aqueous [Sn(H3SiO4)(OH)5]²⁻, octahedral, singlet, ligand bound by 1 O, protonated at O ×3; ligand, in any protonation state: silicate by ωB97M-V/SMD//B3LYP-D4 with no outer waters -> Wiberg index of the tin–oxygen bond to the ligand 0.45, smallest Sn–O(hydroxide) Wiberg bond index (WBI) 0.46, max. WBI(Sn–OH) 0.53
aqueous [Sn(H3SiO4)(H2O)4]⁺, roughly square pyramidal, singlet, ligand bound by 1 O, protonated at O ×3; ligand, in any protonation state: silicate by ωB97M-V/SMD//B3LYP-D4 with no outer waters -> Wiberg index of the tin–oxygen bond to the ligand 0.56, lowest Sn–H2O bond order (Wiberg) 0.11, maximum tin–water bond order (Wiberg) 0.33